{"formula": "Co2Ni4Pd", "sg": "R-3m", "xc": "PBEsol", "remark": "without LO-TO splitting", "ω_max(Γ) [cm-1]": 302}
{"formula": "Sc3AsSe2", "sg": "C2/m", "xc": "PET-MAD-S 1.6 (machine-learned potential)", "remark": "without LO-TO splitting", "ω_max(Γ) [cm-1]": 262}